Computed values

chalcopyrite AGSe, (102)-oriented surface, terminated by Se over Ag2Ga2Se2, from the bulk band edges by hybrid DFT (HSE06) → ionization potential (IP) 6.04 eV
Te2Se (R3m), (11-20) surface, ending in half a plane of Te2Se over Te2Se, from the bulk band edges by hybrid DFT (HSE06) → ionization potential (IP) 5.47 eV
trigonal Ba3CaRu2O9 (P-3m1), (01-11)-oriented surface, terminated by Ba2O (out of Ba3O) over O, from the bulk band edges by hybrid DFT (HSE06) → ionization potential (IP) 4.00 eV
orthorhombic LaCoB3O7 (Cmme), (021)-oriented surface, terminated by O over 2 Co, from the bulk band edges by hybrid DFT (HSE06) → ionization potential (IP) 6.31 eV
MgNi4O8 (R-3m), (01-12) surface, ending in O over Ni2O2, from the bulk band edges by hybrid DFT (HSE06) → ionization potential (IP) 7.82 eV
Ag3VSe2S2 (Cmm2), (110) surface, ending in half a plane of Ag over Se, from the bulk band edges by hybrid DFT (HSE06) → ionization potential (IP) 4.61 eV
half-Heusler titanium nickel tin (F-43m), (100)-oriented surface, terminated by Ni over TiSn, from the bulk band edges by DFT (r2SCAN) → ionization potential (IP) 4.42 eV
tetragonal Li4UO5 (I4/m), (001)-oriented surface, terminated by Li4UO5 over Li4UO5, from the bulk band edges by DFT (r2SCAN) → ionization potential (IP) 5.02 eV
monoclinic Sr6Sc2Al4O15 (C2), (100)-oriented surface, terminated by O over SrScO and Al, from the bulk band edges by DFT (r2SCAN) → ionization potential (IP) 5.04 eV
marcasite iron ditelluride (Pnnm), (100)-oriented surface, terminated by a half layer of Fe over Te, from the bulk band edges by hybrid DFT (HSE06) → ionization potential (IP) 4.52 eV
monoclinic Ce3Si2S8Br (C2/c), (110)-oriented surface, terminated by a half layer of Br over Ce, from the bulk band edges by DFT (r2SCAN) → ionization potential (IP) 5.32 eV
rhombohedral thallium bismuth telluride (R-3m), (10-14)-oriented surface, terminated by Te over TlBi, from the bulk band edges by r2SCAN+rVV10 → ionization potential (IP) 4.68 eV